Within GFN1-xTB (tight binding), SnSi2Ge3 (space group Cm) (-2% biaxial strain in the (001) plane) (remark: without LO-TO splitting) is found to have a maximum zone-center phonon frequency (no LO-TO splitting) of 428 cm⁻¹.